{"formula": "monoclinic MnGe7SeTe7", "sg": "Cm, #8", "xc": "r2SCAN", "avg. NN distance at the Mn site (6 neighbors) [Å]": 2.945}
{"formula": "monoclinic manganese pyrophosphate", "sg": "P21/c, #14", "xc": "r2SCAN", "avg. NN distance at the Mn site (6 neighbors) [Å]": 2.194}
{"formula": "monoclinic HgPbMn2Te4", "sg": "C2/m, #12", "xc": "r2SCAN", "avg. NN distance at the Mn site (6 neighbors) [Å]": 2.892}